Calculated properties

Q: What does AMSET without the carriers' screening of phonons (r²SCAN's bands fitted to HSE06's, with spin-orbit coupling) give for Nb$_2$SiTe$_4$ (P2$_1$/c) (temperature: 600, bands: hse06, carriers: electrons, doping: 19)?
A: The S (AMSET, n$_e$ = 10¹⁹ cm⁻³, T = 600 K) is -342 uV/K, the maximum n-type power factor at 600 K (AMSET) is 47.7 μW/(cm K²), the AMSET-calculated best-axis power factor (PF) at 600 K, maximized over electron concentration is 94.8 μW/(cm K²), the best-to-worst-axis S²σ ratio at 600 K from AMSET, at the electron concentration that maximizes the best-axis S²σ is 33.2 and the zT_max (n-type, 600 K, assumed κ$_{lat}$) is 1.55.